GeBi2Sb2Te7 (P3m1) | rVV10 | formation energy: -0.2 eV per atom
SnPtTe4 (P-3m1) | PBE+D3(BJ) | formation energy: -0.3 eV per atom
SrCa2Fe6O12 (P-6) | PBE+U | formation energy: -2.2 eV per atom
CdB4Si (Pmmm) | PET-MAD-S 1.6 (machine-learned potential) | formation energy: 0.6 eV per atom
Ru2Se3Te (No. 156) | PBE+D3(BJ) | formation energy: -0.1 eV per atom
YCu2PS2 (No. 139) | GGA-PBE (remark: doubtful: it includes the strain energy of another functional's geometry) | formation energy: -0.5 eV per atom
ScB7N8 (No. 44) | MACE-MPA-0 (machine-learned potential) (remark: doubtful: it includes the strain energy of another functional's geometry) | formation energy: -0.8 eV per atom
ZIS (No. 39) | LAK (remark: doubtful: it includes the strain energy of another functional's geometry) | formation energy: -0.9 eV per atom
cubic aluminium fluoride | DFT-LDA | formation energy: -3.8 eV per atom; vs experiment: AlF3 (R-3c): formation enthalpy -1510 kJ/mol
Pt2Pb7Sn (Cm) | PET-OMAD-S (machine-learned potential) | formation energy: -0.1 eV per atom
LiCdAuSn (No. 216) | DFT-LDA | formation energy: -0.3 eV per atom
TaSnTe4 (No. 10) | PW91 (remark: doubtful: it includes the strain energy of another functional's geometry) | formation energy: -0.2 eV per atom